crystal	symmetry	theory	formation energy [eV/atom]
ordered LiMgHg0.5Cd2.5	R-3m	DFT (r2SCAN)	-0.2
KPt3Pb4	R-3m	DFT (r2SCAN)	-0.3
Ti2TaB4	Imm2	DFT (r2SCAN)	-1.0
NaSc(SO4)2	C2/m	r²SCAN+rVV10	-2.2
BaAu2Sn2	P4/nmm	DFT (r2SCAN)	-0.6
Cs2MnBr6	Fm-3m	r²SCAN+U+rVV10	-1.4
AgHg2AsBr2	Pna2_1	DFT (r2SCAN)	-0.3
KNi2As2	I4/mmm	r²SCAN+rVV10	-0.4